According to PET-OMat-S (machine-learned potential), BaZn2Sb2 (space group P4/nmm) has a lowest optical phonon frequency at Γ (imaginary shown as negative) of 45.44 cm-1.

At the PET-MAD-S 1.6 (machine-learned potential) level, CsK2Cl3 (space group Immm, no. 71) shows a lowest optical phonon frequency at Γ (imaginary shown as negative) of 55.00 cm-1.

At the GGA-PBEsol level, Ti4GaGeN2 (space group P-6m2) shows a lowest optical phonon frequency at Γ (imaginary shown as negative) of 96.12 cm-1.

According to MACE-MPA-0 (machine-learned potential), CaIrO4 (space group P21/c) has a lowest optical phonon frequency at Γ (imaginary shown as negative) of -53.01 cm-1.

At the MACE-MPA-0 (machine-learned potential) level, Sr6ZnBi2 (space group P-62m, no. 189) shows a lowest optical phonon frequency at Γ (imaginary shown as negative) of 37.47 cm-1.

At the PET-OMat-S (machine-learned potential) level, Zr2CoGa (space group P21/m) (remark: doubtful: it relaxed to a cell whose proportions differ from the given one's by over 8%) shows a lowest optical phonon frequency at Γ (imaginary shown as negative) of 85.59 cm-1.

According to EAM (force field), Pd2NiAu (space group R-3m) has a lowest optical phonon frequency at Γ (imaginary shown as negative) of 51.39 cm-1.

According to MACE-MPA-0+D3(BJ) (machine-learned potential), W2Mo3S6Se4 (space group Cm) has a lowest optical phonon frequency at Γ (imaginary shown as negative) of 57.43 cm-1.

According to PET-OMat-S (machine-learned potential), W2Co3Pt4 (space group C2/m, no. 12) has a lowest optical phonon frequency at Γ (imaginary shown as negative) of 76.72 cm-1.

According to GGA-PBEsol, LaN2 (space group C2/c, no. 15) has a lowest optical phonon frequency at Γ (imaginary shown as negative) of 104.2 cm-1.

At the GGA-PBEsol level, SrGaAlSe4 (space group P4/nbm) shows a lowest optical phonon frequency at Γ (imaginary shown as negative) of 47.58 cm-1.

At the rVV10 level, Li2PdI6 (space group P-31m, no. 162) shows a lowest optical phonon frequency at Γ (imaginary shown as negative) of 34.90 cm-1.

At the PET-MAD-S 1.6 (machine-learned potential) level, Y8Ti (space group I4/mmm, no. 139) shows a lowest optical phonon frequency at Γ (imaginary shown as negative) of 75.39 cm-1.

At the PET-OMat-S (machine-learned potential) level, VFe4AlSi2 (space group R-3m, no. 166) shows a lowest optical phonon frequency at Γ (imaginary shown as negative) of 196.2 cm-1.

At the PET-OMat-S (machine-learned potential) level, IrBiP (space group P21/c, no. 14) shows a lowest optical phonon frequency at Γ (imaginary shown as negative) of 67.93 cm-1.

At the PET-OMat-S (machine-learned potential) level, CuInSn (space group R-3m) shows a lowest optical phonon frequency at Γ (imaginary shown as negative) of 51.31 cm-1.

According to GGA-PBEsol, Ca5LaN4 (space group C2/m) has a lowest optical phonon frequency at Γ (imaginary shown as negative) of 90.11 cm-1.

At the GGA-PBEsol level, Ba5AgZn4 (space group P4/mmm, no. 123) shows a lowest optical phonon frequency at Γ (imaginary shown as negative) of 27.68 cm-1.

At the GGA-PBEsol level, Ga3Al2N2P3 (space group Cm) shows a lowest optical phonon frequency at Γ (imaginary shown as negative) of 91.87 cm-1.

According to GGA-PBEsol, Ba2Ag (space group P-3m1, no. 164) has a lowest optical phonon frequency at Γ (imaginary shown as negative) of 56.77 cm-1.

At the GGA-PBEsol level, Y2CuTe (space group Cmcm, no. 63) shows a lowest optical phonon frequency at Γ (imaginary shown as negative) of 46.63 cm-1.

At the MACE-MPA-0 (machine-learned potential) level, V5Cr4 (space group I4/mmm, no. 139) shows a lowest optical phonon frequency at Γ (imaginary shown as negative) of 157.5 cm-1.

At the GGA-PBEsol level, CrAlF6 (space group R-3, no. 148) shows a lowest optical phonon frequency at Γ (imaginary shown as negative) of 122.3 cm-1.

According to MEAM (force field), V2Pd5 (space group C2/c) has a lowest optical phonon frequency at Γ (imaginary shown as negative) of 89.84 cm-1.

According to GGA-PBEsol, Ba2Zn2SiSn (space group P-6m2) has a lowest optical phonon frequency at Γ (imaginary shown as negative) of 61.67 cm-1.

According to rVV10, HfZrTiS6 (space group Cm) has a lowest optical phonon frequency at Γ (imaginary shown as negative) of -76.52 cm-1.

According to MACE-MPA-0 (machine-learned potential), MgRu2Sn2 (space group P4/mbm, no. 127) has a lowest optical phonon frequency at Γ (imaginary shown as negative) of 26.56 cm-1.

According to GGA-PBEsol, TlSbTeO6 (space group P312, no. 149) has a lowest optical phonon frequency at Γ (imaginary shown as negative) of 46.19 cm-1.

According to LDA, AgBS2 (space group P21, no. 4) has a lowest optical phonon frequency at Γ (imaginary shown as negative) of 53.33 cm-1.

At the PET-MAD-S 1.6 (machine-learned potential) level, AgCu3Al3 (space group R3m, no. 160) shows a lowest optical phonon frequency at Γ (imaginary shown as negative) of 53.03 cm-1.

According to PET-OMAD-S (machine-learned potential), Hf3WC4 (space group C2/m, no. 12) has a lowest optical phonon frequency at Γ (imaginary shown as negative) of 106.4 cm-1.

At the PET-MAD-S 1.6+D3(BJ) (machine-learned potential) level, MgSnAt4 (space group C2/m, no. 12) shows a lowest optical phonon frequency at Γ (imaginary shown as negative) of 31.29 cm-1.